DFT results

formula  symmetry  case  theory  remark  result  observed
Ti-W compound TiW4  No. 12  -  DFT-PBEsol  -  enthalpy of formation -0.07 eV per atom  -
anatase-type SnO2  -  (110) surface plane, thickness t = 7.1 Å  DFT-PBE  doubtful: it includes the strain energy of another functional's geometry  surface energy σ 1.36 J m-2  -
Ti3Ta2Si3 (titanium tantalum silicide)  No. 40  neutral Si vacancy (site 3 of 3), 32-atom host supercell  DFT-PBEsol  -  average outward relaxation of the first-neighbor shell around the defect -0.007 angstrom; largest atomic shift in the host crystal 0.163 angstrom  -
HfO2 (hafnium oxide)  No. 137  (100) surface plane, thickness t = 3.5 Å  DFT (LDA)  -  electron affinity (EA) 2.55 eV  HfO2 (phase not stated): electron affinity 2.5 eV
chalcopyrite MgSiN2  -  (110) surface plane, thickness t = 8.1 Å  DFT-PBE  doubtful: it includes the strain energy of another functional's geometry  surface energy σ 2.04 J m-2  -
2H-AlP  -  (11-20) surface plane, thickness t = 13.5 Å  PET-OMat-S (machine-learned potential)  -  surface energy σ 0.80 J m-2  -
MoVS3Se  No. 156  -  PBE+D3(BJ)  -  near-Fermi-level density of states (DOS, window half-width ≈ 0.4 eV) 0.267 states/eV per atom; spin polarisation near the Fermi level -16.09 %; largest atomic spin magnetic moment 0.731 μB  -
Hf2ZrSnO8 (hafnium zirconium tin oxide)  No. 8  -  DFT-PBE  doubtful  hole effective mass (harmonic mean over directions) 3.345 mₑ  -
Sn5Si4C3  No. 8  -  DFT (LDA)  doubtful  near-Fermi-level density of states (DOS, window half-width ≈ 0.4 eV) 0.269 states/eV per atom  -
WZ AlAs  -  (10-10) surface plane, thickness t = 14.0 Å  HSE03  -  calculated lowest direct bandgap 2.162 eV  bulk AlAs (F-43m): smallest direct gap 3.0 eV (300 K)
CoNi2Cl5Br  No. 8  -  rev-vdW-DF2  -  net spin moment 0.78 Bohr magnetons per atom  -
AuAlC2N4  No. 12  B substitutional on C, doped with 25% boron  DFT-PBE  -  calculated largest eigenvalue gap in the neighborhood of the Fermi level 2.151 eV; calculated HOMO-LUMO gap 0.000 eV  -